Computed values

PET-OMAD-S (machine-learned potential) run on MoTaS2Te2 (Pm), neutral Mo interstitial, 24-atom supercell, referenced to the pure elements (remark: doubtful: it includes the strain energy of another functional's geometry) finished: defect formation enthalpy ΔHf = 1.55 eV
DFT-HSE06 run on IrHfGe (Pnma), neutral vacant Hf site, 24-atom supercell, referenced to the pure elements (remark: doubtful: it includes the strain energy of another functional's geometry) finished: defect formation enthalpy ΔHf = 3.01 eV
DFT-PBEsol run on HfTa2NbN4 (P3m1), neutral Ta vacancy (site 2 of 2), 32-atom cell, from the pure elements finished: defect formation enthalpy ΔHf = 2.34 eV
r2SCAN+D3(BJ)-ATM run on Ru2RhAl3 (P-3m1), neutral Ru vacancy, 36-atom cell, from the pure elements finished: defect formation enthalpy ΔHf = 1.62 eV
PET-OMAD-S (machine-learned potential) run on La6Sb3As2Te (C2/m), neutral vacant As site, 36-atom supercell, referenced to the pure elements finished: defect formation enthalpy ΔHf = 2.58 eV
GAM run on In2ZnSc (P4/mmm), neutral B in an interstitial position, 32-atom supercell, referenced to the pure elements (remark: doubtful: it includes the strain energy of another functional's geometry) finished: defect formation enthalpy ΔHf = 2.74 eV
MACE-MPA-0+D3(BJ) (machine-learned potential) run on ZnCdMg2O4 (Pm), neutral vacant O site (site 6 of 8), 64-atom supercell, referenced to the pure elements finished: defect formation enthalpy ΔHf = 5.01 eV
DFT-HSE06 run on SnPb5S6 (C2/m), neutral Sn interstitial, 36-atom supercell, referenced to the pure elements (remark: doubtful: it includes the strain energy of another functional's geometry) finished: defect formation enthalpy ΔHf = 2.42 eV
DFT-r2SCAN run on Mg2Al2S2Se3, neutral Al-on-Mg antisite in a sheet, 36-atom cell, from the pure elements finished: defect formation enthalpy ΔHf = 2.33 eV
DFT-r2SCAN run on Sc6InGa5 (Immm), neutral Sc-on-Ga antisite (site 2 of 3), 24-atom cell, from the pure elements finished: defect formation enthalpy ΔHf = 0.67 eV
r2SCAN+SOC run on Ga3Ti7Hf3Sb3 (P-62m), neutral Sb interstitial, 32-atom supercell, referenced to the pure elements (remark: doubtful: it includes the strain energy of another functional's geometry) finished: defect formation enthalpy ΔHf = 0.15 eV
DFT-HSE06 run on Ni8ScLa3 (Cm), neutral vacant Ni site (site 1 of 4), 36-atom supercell, referenced to the pure elements (remark: doubtful: it includes the strain energy of another functional's geometry) finished: defect formation enthalpy ΔHf = 0.84 eV
SCAN+rVV10 run on Au3NiAs8 (R-3), neutral vacant Au site, 24-atom supercell, referenced to the pure elements (remark: doubtful: it includes the strain energy of another functional's geometry) finished: defect formation enthalpy ΔHf = 2.11 eV
OFR2 run on Ti3MnC2As2 (P3m1), neutral Mn on the As site (next to 6 Ti), 32-atom supercell, referenced to the pure elements (remark: doubtful: it includes the strain energy of another functional's geometry) finished: defect formation enthalpy ΔHf = 3.22 eV
TM run on ScYSe2 (P-3m1), neutral Sc on the Se site, 36-atom supercell, referenced to the pure elements (remark: doubtful: it includes the strain energy of another functional's geometry) finished: defect formation enthalpy ΔHf = 7.00 eV
SevenNet-l3i5 (machine-learned potential) run on SrCO3 (Imm2), neutral vacant O site (4-fold site), 30-atom supercell, referenced to the pure elements finished: defect formation enthalpy ΔHf = 4.28 eV